Calculated properties

Crystal & System & Method & In–Te distance to the 4 nearest Te neighbors [Å] & Longitudinal force constant Φ$_L$(In–Te) for the 4 Te atoms nearest to In [eV/Å²] \\
\hline
ZnTe & In$_{\mathrm{Zn}}$ center, charge +1 & DFT (PBEsol) & 2.78 & 5.0 \\